Computed values

When the ligand transfer O* + Hacnac → O-H* + acnac* (acnac = 4-iminopent-2-en-2-olate), which hands acnac to a top Al atom (originally bonded to 3 O) on amorphous Al2O3 with an unpassivated surface (1.11 nm² supercell) is calculated with r2SCAN+rVV10 (remark: one patch of a glass that a learned potential made), the Bader charge of the reacting Al atom at the transition state is 2.59 e, the Bader charge of the reacting H atom at the transition state is 0.61 e and the Bader charge of the reacting N atom at the transition state is -1.27 e.
When the aqueous half-reaction [Ce(C6H5O7)(H2O)5]⁺ + H2O + e⁻ ⇌ [Ce(C6H5O7)(H2O)6] (ligand, in any protonation state: citrate) is calculated with ωB97M-V/SMD//B3LYP-D4 with no outer waters and a literature proton hydration energy (remark: this method missed its lab check; the method's mean absolute error on like measurements is 0.49 V), the E⁰ vs. standard hydrogen electrode is 1.57 V.
When an interstitial H atom neighboring a Si-site vacancy (H_i–V_Si) in β-silicon nitride (spin magnetic moments of 1 and 0 μB in charge states -2 and -3, respectively) is calculated with r2SCAN meta-GGA (remark: one charge is never the lowest (negative U); such values missed their lab check), the emission FWHM at 0 K for electron capture in charge state -2 is 0.56 eV and the emission bandwidth at 0 K for hole capture by a center of charge -3 is 0.45 eV.
We ran r2SCAN meta-GGA on an O atom (bonded to 3 Ga; 2.67 Å from the defect) at an O vacancy with one H 3.0 Å away (charge -1; as H on metal; the missing O was bonded to 2 Ga and 2 Zn; the metals nearest to the vacant site are Ga at 1.1 Å, Ga at 1.7 Å, Zn at 2.5 Å, Ga at 3.2 Å and Zn at 3.4 Å) in amorphous Ga-Zn oxide (Ga:Zn = 2:1) (remark: not checked against measurements; a learned potential made the glass; metals trap two of the electrons; includes a lasting rearrangement of the glass; without the cell's charged background, about 0.2 eV higher per unit of positive charge; with the core hole its sign may differ) and found that its initial-state ΔBE(O 1s) vs. the O mean in the defect-free film is 0.46 eV and its initial-state chemical shift of the O 1s XPS binding energy from the same atom's defect-free value is 0.02 eV.